lanthanum cobalt copper nitride (La2CoCuN) (P4/mmm, no. 123)
functional: DFT (r2SCAN)
shortest Co–N bond length: 1.82 angstrom
shortest La–N bond length: 2.60 angstrom
shortest La–Cu bond length: 3.18 angstrom

PbInF4 (P-1)
functional: DFT (r2SCAN)
effective mass of electrons at an angle of 14° to [1−1−1]: 0.72 m_0
effective mass of electrons at an angle of 17° to [110]: 1.0 m_0
effective mass of electrons at an angle of 16° to [101]: 1.2 m_0

Ca3Cu2Zn3 intermetallic (Cmcm, no. 63)
functional: DFT (r2SCAN)
⟨q_Bader⟩(Ca): 1.33 e
⟨q_Bader⟩(Cu): -0.85 e
⟨q_Bader⟩(Zn): -0.76 e

La2CoPN (P21/m)
functional: DFT (r2SCAN)
3p orbital population per P atom (occupied states): 3.8
occupied P 3p band center relative to the Fermi level: -3.16 eV
2p orbital population per N atom (occupied states): 4.0
occupied N 2p band center relative to the Fermi level: -3.46 eV

La2HTe2F (P-6m2, no. 187)
functional: hybrid DFT (HSE06)
calculated Eg: 2.25 eV

Sr3Mg3In8 intermetallic (Immm, no. 71)
functional: DFT (r2SCAN)
interband imaginary permittivity ε″ at 3 eV: 12
interband imaginary permittivity ε″ at 5 eV: 3.4

rubidium silver neptunium chloride (RbAgNpCl6) (P-31c, no. 163)
functional: r2SCAN+rVV10
shortest Np–Cl bond length: 2.62 angstrom
shortest Ag–Cl bond length: 2.74 angstrom
shortest Rb–Cl bond length: 3.23 angstrom

S4Br2O15 (P1)
functional: r2SCAN+rVV10
effective hole mass mh parallel to [10−1]: 7.6 m_0

rubidium lanthanum iridium oxide (Rb2La2IrO7) (R-3c, no. 167)
functional: DFT (r2SCAN)
net spin moment: 0.00 μB per atom

titanium tungsten oxide (Ti2WO6) (C2/m, no. 12)
functional: r2SCAN+U
me* (DOS): 0.87 m_0
NC (300 K): 2e+19 cm⁻³
energy distance to the next-lowest conduction band with the same spin orientation: 0.78 eV
exchange splitting between the conduction band minima of the two spin channels: 0.45 eV
effective mass of a hole (m*h): 0.82 m_0
mh* (DOS): 0.54 m_0

strontium bismuth oxide (Sr5Bi2O2) (P4/mmm, no. 123)
functional: r2SCAN shifted to the HSE06 gap + SOC
calculated absorption onset energy minus bandgap: 0.18 eV
direct-transition absorption onset at α = 10 × 10⁴ cm⁻¹: 1.83 eV
direct absorption coefficient at 589 nm: 13 per μm
limiting efficiency of a 0.5-micrometre-thick solar cell based on the direct absorption spectrum: 19.5 %

La2RhAgZn4 (Amm2)
functional: DFT (r2SCAN)
density of electronic states at εF: 0.50 per eV per atom

CaIn3Sn2 (Cmmm)
functional: DFT (r2SCAN)
reflectivity for light of wavelength 450 nm: 82 %
reflectivity for light of wavelength 550 nm: 83 %
reflectivity for light of wavelength 633 nm: 84 %
reflectivity for light of wavelength 650 nm: 84 %

CaAlTeO6 (P-31c, no. 163)
functional: DFT (r2SCAN)
shear modulus: 49.7 GPa
elastic modulus: 130 GPa
Poisson's coefficient ν: 0.31
ρ_calc: 4.36 g cm⁻³
hydrostatic bulk modulus: 101 GPa
elastic anisotropy index Aᵁ: 0.73

Fe6CoRh (P4/mmm)
functional: DFT (r2SCAN)
Js: 2.34 T
spin polarization at EF: -29 %

SnVSe4 (C2/m)
functional: r2SCAN+rVV10
total DOS at the Fermi energy calculated with SOC: 0.60 per eV per atom